Relaxed structures from a DFT study of a free-standing (100) film of 8 cation layers cut from tetragonal (P42/nmc) ZrO2; indexed on a 3.6 × 3.6 × 5.2 Å cell, with 3 NH3 taken up on each face per 37 Å² cell

They can include metastable forms, forms that only their symmetry keeps from distorting, and reference structures, such as a clean host or a free molecule. Many lattices were held, and may come from another functional. Learned potentials proposed many of the starting structures, and made any amorphous part.

A film (18 H, 6 N, 32 O and 16 Zr atoms), relaxed in r2SCAN+rVV10:
72
Lattice="5.2038 0 0 0 7.1895 0 0 0 33.6" pbc="T T F"
H 0.185 5.449 6.997
N 4.715 5.322 7.746
H 4.197 6.199 7.796
H 1.612 3.676 7.859
H 2.261 6.522 7.902
H 3.23 4.005 8.036
H 1.492 0.724 8.124
H 2.651 2.439 8.176
N 2.446 3.42 8.38
N 2.28 0.179 8.466
H 0.031 5.297 8.628
H 4.528 1.932 9.648
O 3.932 2.012 10.398
O 1.058 5.324 10.413
O 3.568 5.364 10.52
Zr 2.222 7.048 10.611
O 1.32 1.774 10.663
Zr 2.269 3.625 10.729
Zr 4.862 5.378 12.074
O 3.521 0.127 12.247
Zr 5.074 1.774 12.294
O 0.883 7.07 12.329
O 3.5 3.517 12.359
O 0.868 3.671 12.353
O 1.461 1.789 14.016
O 4.126 5.435 14.045
O 4.073 1.77 14.159
Zr 2.516 3.584 14.217
Zr 2.541 7.187 14.157
O 1.574 5.385 14.29
Zr 5.182 5.394 15.833
O 1.016 0.037 15.893
Zr 5.158 1.793 15.901
O 1.008 3.553 15.933
O 3.614 3.629 15.926
O 3.626 7.152 15.93
O 4.161 1.825 17.709
O 1.573 5.426 17.699
O 4.171 5.359 17.715
Zr 2.627 7.188 17.741
O 1.569 1.759 17.751
Zr 2.609 3.589 17.806
O 1.014 3.6 19.357
Zr 0.067 5.397 19.421
O 3.716 0.027 19.489
Zr 0.048 1.8 19.482
O 1.121 -0.001 19.61
O 3.66 3.543 19.589
Zr 2.709 0.02 21.342
O 1.701 1.893 21.301
O 1.728 5.322 21.286
O 4.295 5.441 21.283
O 4.272 1.696 21.398
Zr 2.922 3.596 21.569
Zr 0.321 5.345 22.907
O 1.274 0.016 22.981
Zr 0.344 1.906 23.039
O 1.493 3.633 23.171
O 4.183 3.623 23.169
O 3.868 7.002 23.226
H 3.264 7.034 23.973
H 3.246 3.779 24.97
N 0.261 1.628 25.185
N 0.249 5.68 25.231
H 0.176 6.702 25.337
H 1.882 3.317 25.672
H 1.106 5.333 25.674
H 4.651 5.262 25.696
H 1.043 1.335 25.762
H 4.814 2.121 25.786
N 2.697 3.914 25.825
H 3.209 3.51 26.603
